Computed values

Nb₂TiVO₈ (Imm2), F-on-O substitution (site 1 of 4), 1-in-24 replacement
functional: r2SCAN+rVV10
mean density of states in a window of roughly ±0.4 eV centred on EF: 0.310 states/eV per atom
spin polarization near the Fermi level: 65.55 %
total spin magnetic moment of the cell: 9.992 Bohr magnetons
maximum spin magnetic moment on a single atom: 1.950 Bohr magnetons

cubic Ti₂C, P-on-C substitution, 25% P substitution
functional: r2SCAN+D3(BJ)-ATM
mean density of states in a window of roughly ±0.4 eV centred on EF: 0.707 states/eV per atom

Ti₃IrRh₂ (P4/mmm), Hf-on-Ti substitution (next to 4 Ir, 4 Rh and 4 Ti), 1-in-12 replacement
functional: HSEsol
mean density of states in a window of roughly ±0.4 eV centred on EF: 0.730 states/eV per atom

ScNbCo4 (F-43m), Pt substituting for Co, 1 in 16
functional: SOGGA11
mean density of states in a window of roughly ±0.4 eV centred on EF: 1.321 states/eV per atom

Sc4S (R-3m), Se substituting for S, 1 in 7
functional: HSE06 hybrid DFT
mean density of states in a window of roughly ±0.4 eV centred on EF: 0.969 states/eV per atom

CsCl-type RuSi (Pm-3m), Li substituting for Si, 1 in 16
functional: DFT (PBEsol)
mean density of states in a window of roughly ±0.4 eV centred on EF: 0.238 states/eV per atom

Mo₄C₃Si (Pmm2), Ga-on-Si substitution, 1-in-4 replacement
functional: r2SCAN meta-GGA
mean density of states in a window of roughly ±0.4 eV centred on EF: 0.381 states/eV per atom

Nb₆MnAl (Pm3̄), neutral Mn vacancy defect, simulation box of 32 atoms
functional: r2SCAN meta-GGA
mean density of states in a window of roughly ±0.4 eV centred on EF: 0.835 states/eV per atom